Within LAK ΔSCF on r2SCAN geometries, an O atom (neighbours Zn at 1.94 Å (which has 5 O), Zn at 2.06 Å (4 O), In at 2.08 Å (5 O), In at 2.17 Å (5 O)) in InGaZnO4 in the amorphous phase (quenched structure 1, no defects) (remark: not checked against measurements; a learned potential made the glass) is found to have an oxygen 1s core-level binding energy minus its mean value in the film without defects of -0.03 eV.